- Pu2Ni2In in P4/mbm, neutral Pu-on-In antisite, 30-atom cell, from the pure elements: DFT-LDA (remark: not the ground state; doubtful: it includes the strain energy of another functional's geometry) defect formation energy 0.76 eV
- AgHg2BSe4 in I-4: EV93 calculated energy band gap 0.21 eV
- Cs2TlMnCl6, (110) film, about 8 Å thick (on the ordered crystal's own axes), with Br for the outermost Cl: DFT-LDA net magnetization 0.40 Bohr magnetons per atom
- LiO in P-6m2, (11-20) face, 6.2 Å thick layer: DFT (PBEsol) E_surf 0.93 J m-2